Computed values

r2SCAN run on 4H-carborundum, oxygen interstitial adjacent to oxygen at the carbon position, 4H polytype, charge 0, C1 but nearly Cs symmetry, local vibrational mode: the 2nd highest of 3, an asymmetric Si-O-Si stretch finished: kinetic energy distribution (KED) fraction for one of the two O atoms in the defect = 0.76, fraction of the mode's kinetic energy on a Si atom 1.61 Å from the defect's O atom = 0.09, fraction of the mode's kinetic energy on a Si atom 1.62 Å from the defect's O atom = 0.08, angle of the mode eigenvector to the crystallographic c axis at one of the defect's two oxygen atoms = 36 degrees